Task: estimate the r2SCAN+rVV10 result for a surface Mo atom (bonded to 10 Mo, and to Mo of the adsorbate; level with the adsorbate-free surface's top heavy atom) beside intact adsorbed Mo(NMe2)4 on clean Mo(110) surface (surface coverage 0.89 nm⁻²) (remark: partly dissociated, with a bond stretched by over 18%).
Answer: length of the shortest molybdenum–molybdenum bond 2.67 Å, longest Mo–Mo bond length 3.20 Å and d(Mo–Mo) to the adsorbate 2.58 Å